DFT results

* RbLuTe2 (R-3m): r2SCAN+rVV10 calculated least direct gap 2.50 eV